The (10-10) surface of K2Pb2Si2O7 in P-3 (9.9 Å film) was studied in GGA-PBEsol (remark: doubtful: it includes the strain energy of another functional's geometry), where its γ_surf equals 0.46 J/m^2.
the Al2RuNbTi (1 1 0) surface in No. 107 (8.7-Å-thick slab) was studied in GGA-PBEsol, where its γ_surf equals 1.97 J/m^2.
Within PET-OMat-S (machine-learned potential), the Cr2WSi6 (0 0 1) surface in No. 21 (19.2-Å-thick slab) is found to have a γ_surf of 1.62 J/m^2.
Within PET-OMAD-S (machine-learned potential), the SnPbTe2 (1 1 0) surface in No. 123 (9.7-Å-thick slab) is found to have a γ_surf of 0.25 J/m^2.
the Cs4PF (1 0 0) surface in No. 31 (11.4-Å-thick slab) was studied in GGA-PBEsol, where its γ_surf equals 0.19 J/m^2.
Within GGA-PBE, the zinc blende cadmium selenide (1 1 0) surface (13.2-Å-thick slab) is found to have a γ_surf of 0.27 J/m^2.
Within PET-OMAD-S (machine-learned potential), the Nb2CN (10-10) surface in No. 166 (4.5-Å-thick slab) is found to have a γ_surf of 3.06 J/m^2.
the Mn2CsP2 (1 0 1) surface in No. 139 (7.3-Å-thick slab) was studied in GGA-PBEsol, where its γ_surf equals 0.96 J/m^2.